First-principles data

CrTa2Re2O15 (C2), (001) surface, no spin by r2SCAN+rVV10 -> VBM depth below vacuum 8.99 eV
Ti15ScO32 (Amm2) by r2SCAN+U (remark: the magnetic order is undecided) -> total magnetic moment per atom 0.02 μ_B/atom
Ra(NO3)2 (P-1), (010) surface by r2SCAN+rVV10 -> surface energy σ 0.25 J m⁻²
PtS2 (P-3m1) by HSE06+D3 -> total magnetic moment per atom 0.00 μ_B/atom
SnHf2O6 (P42/mnm) by the study of doping limits (r2SCAN, against HSE06's band edges) -> lowest Fermi level attainable by p-type doping, referenced to the VBM 0.79 eV, n-type pinning energy below the CBM 0.48 eV
ZrSe2(311) (Fd-3m) by r2SCAN -> surface energy σ 0.65 J m⁻²
CaBi2O6 (P42/mnm) by r2SCAN+rVV10 -> ρ 7.31 g/cm^3, cohesive energy E_c 4.23 eV atom⁻¹
6H-SiC by r2SCAN -> calculated band gap 2.39 eV; vs lab value: band gap 2.9 eV (6H)
Ta5CuBiAg5Cs12Te20Se4(012) (F222) by r2SCAN+rVV10 -> surface energy σ 0.22 J m⁻²
AlCoAcLaO6 (P4/nmm) by r2SCAN -> volume per atom 11.2 A^3/atom
V7Gd8O24 (P-1) by HSE06 -> calculated band gap 0.67 eV
Cd3B4O9 (Cmm2) by a calculation of effective masses (r2SCAN on HSE06's structure, without spin-orbit coupling) -> electron DOS mass 0.43 m_0, DOS effective mass m_d* for holes 11.86 m_0, ⟨m_h*⟩ 5.32 m_0, minimum interband spacing to the next-higher band over near-edge electron states 1.40 eV, m*_e along the lightest axis 0.37 m_0, m*_e along the heaviest axis 0.48 m_0